Simulation summary

At the r2SCAN+rVV10 level, LuNi2Si2 (I4/mmm) shows a density of states within about 0.2 eV of the Fermi energy of 0.575 states/eV per atom.
According to mBEEF, AuAg4 (I4/m) (at a pressure of 10 GPa) has a density of states within about 0.2 eV of the Fermi energy of 0.243 states/eV per atom.